Computed values

| crystal | functional | interfacial energy γ [J/m^2] |
|---|---|---|
| AuIn₂ deposited on AlN(000-1) | r2SCAN meta-GGA | 2.12 |
| CuSe₂ deposited on AlN(0001) | r2SCAN meta-GGA | 1.58 |